Simulation summary

Crystal, System, Method, Remark, Result
Al(CH3) adlayer on the Ru(10-15) surface, surface cell area 1.35 nm², rev-vdW-DF2, -, work function Φ at 8.9 nm⁻² 4.38 eV; mean Bader charge per adsorbate at 8.9 per nm² 1.07 e; work function Φ at 11.8 nm⁻² 4.57 eV; mean Bader charge per adsorbate at 11.8 per nm² 1.08 e
isolated Ti⁰–Ge⁰ atom pair, "lowest-energy electronic solution found, vs. two non-interacting atoms", scalar-relativistic ωB97M-V, not checked against measurements, interaction potential at an internuclear distance of 0.6 Å 659.8 eV; interaction potential at an internuclear distance of 0.7 Å 392.6 eV; interaction potential at an internuclear distance of 0.8 Å 248.3 eV; interaction potential at an internuclear distance of 0.9 Å 159.8 eV; interaction potential at an internuclear distance of 1 Å 102.4 eV; interaction potential at an internuclear distance of 1.1 Å 65.49 eV
Mg at the bcc Mo Σ9 (114)[1-10] symmetric tilt GB, "solute swapped for a Mo atom 2.6 Å from the plane of the boundary, one per 0.84 nm² of boundary area", r2SCAN, this method missed its lab check, E_seg relative to a substitutional site in bulk Mo (negative if bound) -0.02 eV
a free-standing (001) film of 6 cation layers cut from polar orthorhombic (Pca21) HfO2, "polar axis c, with 2 × (O replaced by 2 F) on each face per 26 Å² cell, faces named by its polarization as cut", one-shot HSE06 on r²SCAN+rVV10 orbitals and geometries, "not checked against measurements; the film left that phase as it relaxed, and what it became depends on the search", "area-normalized excess energy ΔE/2A (average of both faces, relative to the crystal and free HF and H2O at 0 K) -1.532 J m-2; E_rel w.r.t. bulk monoclinic P21/c, HF(g) and H2O(g) at 0 K -345.6 meV per cation"
an adlayer of NH on Al-terminated γ-TiAl(110), 1.37 nm² cell, RPBE//rev-vdW-DF2, not checked against measurements, "E_form per adsorbate (mean, 0.7 nm⁻², reference states NH3(g), H2(g)) -0.51 eV; E_form per adsorbate (mean, 2.2 nm⁻², reference states NH3(g), H2(g)) -0.52 eV; E_form per adsorbate (mean, 4.4 nm⁻², reference states NH3(g), H2(g)) -0.50 eV; E_form per adsorbate (mean, 6.6 nm⁻², reference states NH3(g), H2(g)) -0.46 eV; E_form per adsorbate (mean, 8.8 nm⁻², reference states NH3(g), H2(g)) -0.41 eV"
bare W(110), "O atom (in ClMoO2; bonded to Mo, and to 2 W of the surface) of the adsorbed product of the step MoO2Cl2 → MoO2Cl* + Cl*, coverage 0.88 per nm²", PBEsol ΔSCF on r²SCAN+rVV10 geometries, not checked against measurements; the product may have lower forms, O 1s CLS vs. Mo-bonded O in gas-phase MoO2Cl2 (WF of the adsorbate-free surface added) -2.68 eV
"B2H6/Si(100)-p(2×2), clean surface with buckled dimers", "molecular adsorbate, areal density 0.85 nm⁻²", r²SCAN+rVV10, "this method missed its lab check; at best metastable, as a reacted form is lower in r2SCAN+rVV10", E_ads (negative for stable adsorption) -0.42 eV
amorphous InGaZnO4 of low density (5.53 g/cm³), "In atom (bonded to 5 O; 3.26 Å from the defect) at an O vacancy holding one H (charge +1; as H on metal; the missing O was bonded to 2 In and 1 Ga; nearest metals In at 2.0 Å, In at 2.2 Å, Ga at 2.9 Å, Ga at 3.1 Å and Zn at 3.2 Å)", LAK on r²SCAN geometries, "such values missed their lab check, which had only other elements; a learned potential made the glass", ¹¹⁵In NMR quadrupolar coupling parameter C_Q -71 MHz
gas-phase ion-pair formation e⁻ + Sn(iPr)(NMe2) → Sn(iPr)⁺ + NMe2⁻ + e⁻, -, r²SCAN-D4//ωB97X-D3(BJ), not checked against measurements, reaction threshold energy from thermochemistry at 0 K 8.80 eV
graphite(0001), "one impact of a neutral 5 eV Ar atom, incident at 60° from the normal, on a line that passes 1.74 Å from C at the top and 1.03 Å from C at the top, slab at 0 K", RPBE molecular dynamics, "not checked against measurements; the slab relaxed to another structure in this functional; one trajectory, not a mean", maximum argon penetration past the outermost surface atom (negative if short of it) -2.30 Å; greatest recoil energy of any of the slab's atoms 0.14 eV
fluorinated bixbyite Y2O3(111) slab with 3.1 bridge-site F atoms per nm² of surface, surface F atom (bonded to 2 Y; level with the surface's top heavy atom; one of 2 alike), r²SCAN+rVV10, -, F-Y bond length (min) 2.33 Å; largest bonded F–Y distance 2.39 Å
P substituting for Al at the Σ7 (321)[-111] symmetric tilt grain boundary in CsCl-type NiAl, one solute atom per 0.92 nm², RPBE, not checked against measurements, "E_seg at the most stable segregation site, relative to a substitutional site in bulk NiAl (negative if bound) -0.89 eV"
gaseous In(PH3), name: (phosphine)indium, ωB97X-D3(BJ), -, q_Hirshfeld(In) -0.08 e; total Hirshfeld charge q of the PH3 moiety 0.08 e; Hirshfeld spin density on In 0.84; Hirshfeld spin population on the PH₃ ligand 0.15
tetragonal (P42/nmc) ZrO2 with Ce on 12.5% of the cation sites, "clamped to the polar phase's (001) plane at -2% biaxial strain, in its own lowest orientation, one quasi-random Zr28Ce4O64 cell", r²SCAN+rVV10, -, crystal density 6.282 g cm⁻³; ω_eff of the polar phonons 224 cm⁻¹
a-InGaZnO (In:Ga:Zn = 1:1:2), "O atom (bonded to 1 Ga and 2 Zn; 3.73 Å from the defect) at an O vacancy holding two H (charge +2; as one H on metal and a hydroxyl; the missing O was bonded to 3 In and 1 Zn; nearest metals Zn at 1.9 Å, In at 2.0 Å, In at 2.3 Å, In at 2.9 Å and Zn at 3.7 Å)", HSE06 on r²SCAN geometries, "such values missed their lab check; a learned potential made the glass; the sign means little, as η is near 1", NQCC C_Q for ¹⁷O 4.66 MHz
"bare CoSi2(111), ending in a Si-Co-Si trilayer", "surface Si atom (bonded to 3 Co, and to N of the adsorbate; 0.2 Å above the adsorbate-free surface's top heavy atom) beside intact adsorbed Co(CO)3(NO), coverage 0.91 per nm²", RPBE ΔSCF on r²SCAN+rVV10 geometries, "its lab check passed, but had no case like this; at best metastable, as a reacted form is lower", "Si 2p3/2 binding energy (referenced to the Fermi level, calibrated to one measured line) 99.40 eV; Si 2p3/2 relative binding energy (substrate line set to zero) -0.09 eV"